Computed values

Within DFT-r2SCAN, orthorhombic Au9 Ba3 Sn2 (Immm, #71) is found to have a mean atoms-in-molecules (AIM) charge on Ba of 1.37 e, a mean atoms-in-molecules (AIM) charge on Au of -0.57 e and a mean atoms-in-molecules (AIM) charge on Sn of 0.50 e. Within DFT-r2SCAN, hexagonal In5 Rh1 Y3 (P-62m, #189) is found to have a mean atoms-in-molecules (AIM) charge on Y of 1.60 e, a mean atoms-in-molecules (AIM) charge on Rh of -1.40 e and a mean atoms-in-molecules (AIM) charge on In of -0.68 e.